When Mg3Au2In3Ga in I4mm is calculated with DFT (PBE), the energy of formation is -0.29 eV/atom.